Computed values

Calculations on MgCuPdAu in Pmmm with GGA-PBEsol yield a density of states within about 0.2 eV of the Fermi level of 0.206 states/eV per atom, a mean Fermi velocity of 8.006 10⁵ m/s, a shear modulus (Hill average) of 58.71 GPa, a Young's modulus (Hill average) of 154.4 GPa, a Drude plasma energy (mean over directions) of 5.485 eV and a resistivity times mean free path, ρλ (mean over directions) of 16.28 10⁻¹⁶ Ω m².

With GGA-PBEsol, we obtain for BaZn2P2 in I4/mmm a density of states within about 0.2 eV of the Fermi level of 0.051 states/eV per atom.

With GGA-PBEsol, we obtain for SiC in Amm2 a density of states within about 0.2 eV of the Fermi level of 0.370 states/eV per atom.

Calculations on MgHfPd2 in Fm-3m (+3% biaxial strain in the (111) plane, other dimensions held) with r2SCAN-L yield a density of states within about 0.2 eV of the Fermi level of 0.613 states/eV per atom, a mean Fermi velocity of 5.849 10⁵ m/s, an energy relative to the unstrained cell of 25.95 meV/atom and a mean in-plane stress, positive in tension of 7.718 GPa.

With HSE06 hybrid DFT, we obtain for Ta3Mo in Cmcm a density of states within about 0.2 eV of the Fermi level of 0.821 states/eV per atom.

Calculations on SrHgCu2As2 in P-3m1 with r2SCAN meta-GGA yield a density of states within about 0.2 eV of the Fermi level of 0.261 states/eV per atom.

Calculations on VGa in Cmcm (+1.5% biaxial strain in the (001) plane, other dimensions held) with DFT-LDA yield a density of states within about 0.2 eV of the Fermi level of 0.619 states/eV per atom, a mean Fermi velocity of 2.646 10⁵ m/s, an energy relative to the unstrained cell of 6.839 meV/atom and a mean in-plane stress, positive in tension of 5.210 GPa.

Calculations on Ca2RhPt3 in R-3m with MS-B86bl yield a density of states within about 0.2 eV of the Fermi level of 0.415 states/eV per atom.

Calculations on TaNbSi2C4 in P3m1 with HSE06 hybrid DFT yield a density of states within about 0.2 eV of the Fermi level of 0.297 states/eV per atom, a shear modulus (Hill average) of 101.0 GPa, a Young's modulus (Hill average) of 261.8 GPa, an elastic constant C11 of 406.2 GPa, an elastic constant C12 of 121.7 GPa and an elastic constant C13 of 111.3 GPa.

Calculations on Nb5VIn2 in I4/mmm with mBEEF yield a density of states within about 0.2 eV of the Fermi level of 0.591 states/eV per atom.

With HSE06 hybrid DFT, we obtain for BaCaAu2Ag2 in P-3m1 (at a pressure of 8 GPa) a density of states within about 0.2 eV of the Fermi level of 0.276 states/eV per atom.

Calculations on Ti2MoCu in P4/mmm with HSE03+SOC yield a density of states within about 0.2 eV of the Fermi level of 0.751 states/eV per atom and a mean Fermi velocity of 3.833 10⁵ m/s.